DFT results

| Compound | Symmetry | System | Method | Remark | Result |
|---|---|---|---|---|---|
| Re on Cu's site in amorphous Cu50Zr50 | - | mean over sites | r²SCAN | a learned potential made the glass | Re magnetic moment 0 μ_B; d_min(Re–X), X = any neighbouring atom 2.57 angstrom |
| tetragonal Ti₂N | P4₂/mnm | rhenium hopping between interstitial positions | r²SCAN | - | magnetic moment of Re at the transition state 0 μ_B; saddle-point relaxation volume 15.6 Å^3; shortest Re-Ti interatomic distance at the saddle point 2.22 angstrom; shortest Re-N interatomic distance at the saddle point 2.34 angstrom |